Computed values

We ran LDA on r2SCAN+rVV10 geometries on a wurtzite Al<sub>0.67</sub>Sc<sub>0.33</sub>N(0001) film sandwiched between two Pt(111) electrodes under short-circuit boundary conditions (8 cation planes, zigzag-chain ordering, coherently strained fcc Pt, abrupt single-domain, Sc-substituted top interface (whole outermost cation layer), P away from the top interface) (remark: not checked against measurements) and found that its shift of the top interface's electron barrier from the stoichiometric interface's is 0.39 eV.